SnRh(011) surface (space group Pnma, No. 62) / learned potential, on a structure that it relaxed and DFT didn't / ΔE_O* (MLFF energy and relaxation, not DFT-relaxed): 1.56 eV